Within r2SCAN, Mn₂RuSe₄ (C2/m) is found to have a mean atomic volume of 19.4 A^3/atom.

Within r2SCAN+rVV10, CuBi2 (C2/m) is found to have a N(E_F) with SOC of 0.35 per eV per atom.

Hf₂FePtBi₂ (I4̄2d) was studied in r2SCAN, where its formation energy relative to the convex hull equals 111 meV per atom, its cohesive energy E_c equals 5.01 eV per atom, its ρ_calc equals 13.48 g/cm³ and its formation energy E_f calculated with spin–orbit coupling (SOC) equals -0.352 eV per atom.

Y₃CoAg₂ (Cmmm) was studied in r2SCAN, where its largest local spin moment inside an integration sphere equals 1.61 μB.

Pd₂SnTe₃ (P3̄m1) was studied in r2SCAN+rVV10, where its ρ × λ (worst axis) equals 18.2 ×10⁻¹⁶ Ω m².

SiC₆N₄H₈F₆ (Cmmm) was studied in r2SCAN+rVV10, where its number of electrons in occupied 3p states per Si atom equals 0.6, its mean energy of the filled silicon 3p states measured from the valence band edge equals -5.94 eV, its number of electrons in occupied 2p states per C atom equals 2.8, its mean energy of the filled carbon 2p states measured from the valence band edge equals -5.37 eV, its number of electrons in occupied 2p states per N atom equals 3.4 and its mean energy of the filled nitrogen 2p states measured from the valence band edge equals -6.93 eV.

Tl₃La₂YSe₆ (C2/m) was studied in r2SCAN+rVV10, where its computed bandgap equals 1.67 eV.

KO₄H₄F (Pbca) was studied in r2SCAN shifted to the HSE06 gap, where its direct absorption onset at α = 1 μm⁻¹ equals 7.10 eV, its computed absorption onset relative to the band gap equals 0.13 eV, its direct absorption onset at α = 10 μm⁻¹ equals 8.39 eV, its direct optical absorption coefficient α at λ = 589 nm equals 0.00 per μm and its maximum theoretical PV efficiency for a 0.5-micrometer-thick absorber (direct absorption only) equals 0.0 %.

Within r2SCAN, NpPt₆B₂ (P6/mmm) is found to have a magnetization M of 0.00 μ_B/atom.

Na₂PbHfTe₄ (P2/m) was studied in r2SCAN, where its r²SCAN energy gap without spin-orbit interaction equals 0.45 eV.

La2Te2S (Ibam) was studied in r2SCAN+rVV10, where its energy separation between the two highest valence bands equals 0.31 eV.

Within r2SCAN, TaRhCu (Imm2) is found to have an electric field gradient (EFG) V_zz at tantalum nuclei of -2.47 ×10²¹ V/m², a tantalum electric field gradient (EFG) asymmetry parameter of 0.18, an absolute value of the nuclear quadrupole coupling constant of tantalum of 190 MHz, a highest nuclear quadrupole resonance frequency of tantalum of 40.5 MHz, an electric field gradient (EFG) V_zz at rhodium nuclei of 5.78 ×10²¹ V/m² and a rhodium electric field gradient (EFG) asymmetry parameter of 0.39.

Y₂Fe₂Si₂B (C2/m) was studied in r2SCAN, where its average Y Bader charge equals 1.71 e, its average Fe Bader charge equals -0.51 e, its average Si Bader charge equals -0.72 e and its average B Bader charge equals -0.96 e.

Within r2SCAN, ZrCu₆Ga₆ (Immm) is found to have a real relative permittivity (n² − k²) at 633 nm of -0.14 and an optical dielectric constant (imaginary part, 633 nm) of 22.

Li₂Mn₂OF₆ (P1̄) was studied in r2SCAN+U, where its electric field gradient (EFG) V_zz at oxygen nuclei equals -4.55 ×10²¹ V/m², its oxygen electric field gradient (EFG) asymmetry parameter equals 0.60, its absolute value of the nuclear quadrupole coupling constant of oxygen equals 2.82 MHz and its highest nuclear quadrupole resonance frequency of oxygen equals 0.797 MHz.

TlBr₂ (I4₁/a) was studied in r2SCAN+rVV10, where its formation energy per atom equals -0.71 eV per atom.

Within r2SCAN, HfMoFe (Imma) is found to have an absolute value of the nuclear quadrupole coupling constant of molybdenum of 2.22 MHz, a highest nuclear quadrupole resonance frequency of molybdenum of 0.635 MHz, an electric field gradient (EFG) V_zz at iron nuclei of 2.73 ×10²¹ V/m² and an iron electric field gradient (EFG) asymmetry parameter of 0.80.

PuO₂Cl₂ (Pnma) was studied in r2SCAN+U, where its formation energy per atom equals -2.14 eV per atom.

Within r2SCAN+U shifted to the HSE06 gap, Rb₂NaCeCl₆ (Fm3̄m) is found to have a direct absorption onset at α = 10 μm⁻¹ of 7.93 eV, a direct optical absorption coefficient α at λ = 589 nm of 0.00 per μm and a maximum theoretical PV efficiency for a 0.5-micrometer-thick absorber (direct absorption only) of 0.0 %.

Ca₃Zn₂Si₃ (Cmcm) was studied in r2SCAN, where its interband ε_2 averaged over 800–2500 nm equals 15.

Within r2SCAN, Y6In2Al (P-62m) is found to have a logarithmic derivative of the magnetic moment with respect to volume of 0.20 and an inverse volume compressibility of 54.0 GPa.

Within r2SCAN, BaGaSbO₅ (C2/c) is found to have an electron density-of-states effective mass of 0.34 mₑ, a 300 K effective density of conduction-band states N_C of 5e+18 cm^-3, an energy separation between the two lowest conduction bands of 2.92 eV, an effective mass (holes) of 3.6 mₑ, a valence band DOS mass of 6.1 mₑ and a hole effective density of states (Nv) at 300 K of 3.8e+20 cm^-3.

Within r2SCAN+U+rVV10, MnAl(HPO₄)₂(OH)·6H₂O (P1̄) is found to have a rigidity modulus of 25.5 GPa, a modulus of elasticity of 64.3 GPa, a Poisson coefficient of 0.26, a ρ_calc of 2.31 g/cm³, an inverse volume compressibility of 42.5 GPa and an elastic anisotropy (universal index) of 0.93. In the lab, it shows a density of 2.27 g/cm³ (sinkankasite, measured specific gravity).

La₄CoAl (P2₁/m) was studied in r2SCAN, where its electric field gradient (EFG) V_zz at cobalt nuclei equals 7.66 ×10²¹ V/m², its cobalt electric field gradient (EFG) asymmetry parameter equals 0.67, its absolute value of the nuclear quadrupole coupling constant of cobalt equals 77.8 MHz, its highest nuclear quadrupole resonance frequency of cobalt equals 15.9 MHz, its electric field gradient (EFG) V_zz at aluminum nuclei equals -0.58 ×10²¹ V/m² and its aluminum electric field gradient (EFG) asymmetry parameter equals 0.41.

Hg₃CrSe₂F₆ (P3̄m1) was studied in r2SCAN+U+rVV10, where its size of the spin moment per chromium atom with spin-orbit interaction included equals 1.63 μB and its net spin magnetic moment including spin–orbit interaction equals 2.00 μB per formula unit.

U₃CrSb₅ (P6₃/mcm) was studied in r2SCAN, where its magnetization M equals 1.22 μ_B/atom.

Within r2SCAN+U+rVV10, Rb3CrCl7 (P4/mbm) is found to have an average Rb Bader charge of 0.88 e, an average Cr Bader charge of 1.71 e and an average Cl Bader charge of -0.62 e.

Within r2SCAN, YPdF6 (P-1) is found to have a pressure coefficient of the band gap dE_g/dP of 31.3 meV/GPa, a computed ∂E_g/∂(ln V) of -0.44 eV, a computed change in the smallest direct energy gap per unit volumetric strain of -0.38 eV, a logarithmic derivative of the magnetic moment with respect to volume of -0.03 and an inverse volume compressibility of 14.2 GPa.

HfHTeBr (R3m) was studied in r2SCAN+rVV10, where its computed spin-orbit-corrected direct band-gap energy equals 1.97 eV.

HfCuAg (P4/nmm) was studied in r2SCAN, where its formation energy per atom equals -0.03 eV per atom.

CuIn₅Se₈ (P4̄2m) was studied in r2SCAN+rVV10 shifted to the HSE06 gap, where its computed absorption onset relative to the band gap equals 0.03 eV, its direct absorption onset at α = 10 μm⁻¹ equals 2.44 eV, its direct optical absorption coefficient α at λ = 589 nm equals 5.8 per μm and its maximum theoretical PV efficiency for a 0.5-micrometer-thick absorber (direct absorption only) equals 31.2 %.

Within r2SCAN, Cu₂NiS₃ (Cc) is found to have a C44 of 22.5 GPa, a C55 of 21.1 GPa, a C66 of 29.0 GPa, a C15 of 7.4 GPa, a C25 of -10.5 GPa and a C35 of 1.9 GPa.